Computed values

- Ga4SbP3 (P-43m): revPBE+D3(BJ) (remark: doubtful: it includes the strain energy of another functional's geometry) energy of mixing from GaSb and GaP in the F-43m structure 52.44 meV/atom
- tetragonal Ga2SbP (No. 115): r²SCAN (remark: doubtful: it includes the strain energy of another functional's geometry) energy of mixing from GaSb and GaP in the F-43m structure 72.36 meV/atom